Calculated properties

r2SCAN ΔSCF on r2SCAN+rVV10 geometries predicts that an O atom (bonded to C; one of 2 alike) of intact adsorbed CoCp(CO)2 on bare Ge(100) in the p(2×2) buckled-dimer reconstruction (surface coverage 0.78 nm⁻²) (remark: not checked against measurements) has an initial-state part of the O 1s shift (relative to O bonded to C in gaseous CoCp(CO)2) of 1.66 eV. r2SCAN predicts that cubic ZnS (F-43m) with Br at 3.12% of the S positions and a dopant density of 8.0 × 10²⁰ /cm³ (non-SOC calculation, ordered array of neutral impurities, host at its undoped r2SCAN lattice constants) (remark: not checked against measurements) has a calculated band gap of the undoped host of 2.704 eV. B3LYP-D4/C-PCM gives Al–Sb bond scission in Al(OH)₂(H₂O)-SbH₂, a molecular model of AlSb, via acidic hydrolysis with H₃O⁺ in water (hydrolysis reaction, 3 additional explicit waters, etchant concentration 1 mol/L) (remark: this method missed its lab check; the metal has fewer neighbors than in many solids, so may react far more easily than its film; the metal may hold too few waters; ωB97M-V's barriers on metals are below measured ones) a Gibbs energy rise at 25 °C (between the two points that set ωB97M-V's barrier) of 53.4 kJ/mol. r2SCAN+rVV10 predicts that monoclinic P21/c ZrO₂ co-doped with Ca (6.25%) and Nb (12.5%) on the cation sublattice (stress-free, Zr₂₆Nb₄Ca₂O₆₄ SQS supercell, one configuration) has a monoclinic angle of 99.1 degrees and a volume per cation site of 34.87 Å³. r2SCAN+rVV10 on r2SCAN geometries predicts that an additional tin atom in an amorphous Si-rich SiN:H matrix with 13 atomic percent hydrogen (charge q = +4, EF − E_VBM = Eg/2, mean of the per-cell minimum-energy sites) (remark: not checked against measurements; the glass is a bond-switching model; charge or spin leaves the guest in some cells) has a solution energy (against bulk Sn) of 6.93 eV and a solution energy (against a free Sn atom) of 3.55 eV. PBEsol predicts that W [Pm3̄n, no. 223] (A15 structure, (001)[110] shear, all other stress components relaxed) has a true shear stress (at 1.4% shear strain) of 1.44 GPa, a true shear stress (at 3.5% shear strain) of 3.62 GPa, a true shear stress (at 7% shear strain) of 7.22 GPa, a true shear stress (at 10.5% shear strain) of 10.7 GPa, a true shear stress (at 14% shear strain) of 13.9 GPa and a true shear stress (at 17.5% shear strain) of 16.8 GPa. ωB97X-D3(BJ) predicts that gaseous W(CO)4(PMe3)⁻ (doublet, anion of: tetracarbonyl(trimethylphosphine)tungsten) has a zero-point energy of 4.011 eV. rev-vdW-DF2//r2SCAN+rVV10 predicts that the reaction Sr(NH2)2* → Sr vacancy + Sr(NH2)2(g) at a top Sr atom (originally bonded to 7 F) on SrF₂(111) (1.29 nm² surface cell) (remark: not checked against measurements) has a desorption energy of the etch product of 5.58 eV. r2SCAN ΔSCF predicts that the La-Y pair (La_Al–Y_Al) in corundum (Al₂O₃) (charge 0, atom: O with 4 Al at 1.89 to 2.14 Å and 1 La at 2.84 Å, 2.8 Å from the defect) (remark: such values missed their lab check) has a core-level O 1s binding-energy shift (relative to the perfect crystal) of 0.08 eV, an initial-state part of the O 1s shift (relative to the perfect crystal) of 0.39 eV and a final-state (screening) part of the O 1s shift (relative to the perfect crystal) of -0.31 eV. r2SCAN+rVV10 on rescaled r2SCAN geometries gives C trapped at a vacancy in Au [Fm-3m] (C next to 5 Au, including the vacancy's formation, C taken from diamond) (remark: not checked against measurements) a solution energy (without zero-point energy) of 4.72 eV. DD-PBE0 on HSE06 geometries predicts that Au on Hf's site in HfZrO4 [Pc] (polar orthorhombic phase, Hf and Zr in alternate (001) planes, charge 0, spin 1/2, about C1 symmetry, nucleus: Zr with 7 O at 2.02 to 2.26 Å, 2.13 Å from the atom with the most spin) has a net spin on the atom (in its Voronoi cell) of -0.006 electrons. r2SCAN gives He trapped at a vacancy of Ru in RuSi [Pm-3m] (He next to 8 Si and 6 Ru, including the vacancy's formation, He taken from He gas, removed Ru referred to the pure element) (remark: not checked against measurements) a solution energy (without zero-point energy) of 3.76 eV and a solution energy (with zero-point energy) of 3.88 eV. r2SCAN on HSE06 geometries predicts that Mn on Hf's site in HfSiO4 [I41/amd] (charge 0, spin 3/2, about C2v symmetry, nucleus: Si with 4 O at 1.60 to 1.64 Å, 2.66 Å from the atom with the most spin) (remark: the isotropic part lacks core polarization) has an isotropic ²⁹Si hyperfine coupling a of -4.70 MHz and an axial ²⁹Si hyperfine coupling b (A∥ = a + 2b) of -1.00 MHz. r2SCAN+rVV10 gives polar orthorhombic Hf₀.₅Zr₀.₅O₂ (space group Pca2_1) with 6.25% of the cations replaced by Ba and 6.25% by W (stress-free, Hf₁₄Zr₁₄Ba₂W₂O₆₄ SQS supercell, one configuration) a mean Bader charge of Ba of 1.55 e, a mean Bader charge of Hf of 2.72 e, a mean Bader charge of Zr of 2.69 e, a mean Bader charge of W of 3.12 e and a mean Bader charge of O of -1.33 e. HISS + one-dimensional multiphonon theory with HSE06 coupling gives Ir on Zn's site in wurtzite ZnO [P63mc] (net spin 2 μB at charge +1 and 3 μB at charge 0) (remark: a lower electronic state was found; one vibration describes it poorly; from an extrapolated curve; other routes probably dominate; such values missed their lab check badly, and real capture can be far faster) a direct multiphonon capture cross-section at 300 K (hole capture at charge 0) of 3.6e-24 cm². HSE06 predicts that the Al-Si pair (Al_Si–Si_C) in 4H-CSi (on the quasi-cubic site of C and the quasi-cubic site of Si, net spin 0 μB at charge +1 and 1 μB at charge 0) (remark: such barriers missed their lab check, and real ones can be far lower) has a Marcus capture barrier (electron capture at charge +1) of 1.96 eV, a classical capture barrier from the configuration-coordinate curves (hole capture at charge 0) of 0.05 eV and a Marcus capture barrier (hole capture at charge 0) of 0.03 eV. r2SCAN gives an interstitial Ta atom in amorphous hydrogenated silicon carbonitride, a-SiCN:H, containing 39 at.% H (q = +1, average of the lowest-energy sites of the cells) (remark: this method missed its lab check; the glass is a bond-switching model) a distance from Ta to its nearest atom of 1.82 Å. r2SCAN+rVV10 gives CO on bare Si(111)-(2×2) featuring adatoms and rest atoms (molecular adsorption, coverage 0.65 nm⁻²) (remark: at best metastable, as a reacted form is lower in r2SCAN+rVV10) a net Bader charge on the adsorbate of -0.42 e and a vacuum level shift on adsorption of -0.30 eV. r2SCAN gives Mn in solid solution in Ni₂Si [Pnma, no. 62] (chemical-potential range limited by precipitation of the pure elements or by vacancies forming spontaneously, without other compounds as competing phases) (remark: not checked against measurements) an equilibrium activation energy of diffusion as an interstitial, from its most stable site (Ni-rich) of 4.89 eV and an equilibrium activation energy of diffusion as an interstitial, from its most stable site (Si-rich) of 4.67 eV. LAK on r2SCAN geometries gives an O atom (bonded to 1 Ga and 2 Zn at 1.81 to 1.91 Å) in amorphous Ga-Zn oxide (Ga:Zn = 1:2) (defect-free, quenched sample 5) (remark: such values missed their lab check; a learned potential made the glass) a quadrupole coupling C_Q of ¹⁷O of 4.15 MHz. PBEsol predicts that Ti substituting for Al at the Σ7 (321)[-111] symmetric tilt grain boundary in CsCl-type NiAl (one solute atom per 0.92 nm²) (remark: not checked against measurements) has a Rice-Wang change in the work of separation per solute atom (negative if embrittling) (solute at its most stable site on either fracture surface) of 0.06 eV. r2SCAN-D4//ωB97X-D3(BJ) predicts that the reactant complex of the gas-phase protolysis TaH(NH2)2Cp2 + NH3 → Ta(NH2)3Cp2 + H2 (singlet state) (remark: not checked against measurements) has an enthalpy at 298 K relative to the separated reactants of -20.8 kJ/mol. ωB97M-V/SMD//B3LYP-D4 gives the aqueous oxidation of the Si-Si bond of SiF-Si across the dimer of a nine-atom cage cut from Si(100) and capped with H (a cluster model of silicon) by HO2⁻ (3 more waters included explicitly, 1 mol dm⁻³ etchant, oxidation proceeds stepwise) (remark: this method missed its lab check; no saddle was found, so a constrained structure stands in for it) a Gibbs energy of the first transition state relative to the separated reactants (Si-O forms, 25 °C) of 26.1 kJ/mol. r2SCAN gives an O atom (bonded to 3 Zn; 3.14 Å from the defect) at an O vacancy (charge 0; the missing O was bonded to 1 Ga and 3 Zn; nearest metals Zn at 1.6 Å, Ga at 1.6 Å, Zn at 2.4 Å, Zn at 2.4 Å and Ga at 3.2 Å) in amorphous Ga-Zn mixed oxide with a molar Ga-to-Zn ratio of 1:5 (remark: not checked against measurements; a learned potential made the glass; with the core hole its sign may differ) an initial-state O 1s binding-energy shift (relative to its element's mean in the defect-free film) of -0.61 eV and an initial-state O 1s binding-energy shift (relative to the same atom without the defect) of -0.42 eV.